gas-phase dissociation Mo(NtBu)Me2 → MoMe2 + NtBu
functional: ωB97M-V//ωB97X-D3(BJ)
remark: not checked against measurements
bond strength (BDE, 0 K): 4.42 eV

GaCl₂ + SiH₃O dissociation channel of the isolated GaCl₂(OSiH₃) molecule
functional: PBE0-D3(BJ)//ωB97X-D3(BJ)
remark: not checked against measurements
bond strength (BDE, 0 K): 4.19 eV

splitting of a free SiI₄ molecule into neutral SiI₃ and I fragments
functional: B2GP-PLYP-D3(BJ)//ωB97X-D3(BJ)
remark: not checked against measurements
bond strength (BDE, 0 K): 2.79 eV

gas-phase dissociation IrMeF3 → IrF3 + CH3
functional: r2SCAN-D4//ωB97X-D3(BJ)
remark: not checked against measurements; a ground state's spin is unsure
bond strength (BDE, 0 K): 2.31 eV